Computed values

Formula	Space group	System	Functional	Remark	Net moment [μB per atom]
Ti6MoCo5 intermetallic	Immm	(001) surface plane, 12.6 Å film	DFT-PBEsol	-	0.00
MnTeMoO6	P21212	sheet, 2 layers	DFT-r2SCAN	not the ground state	0.56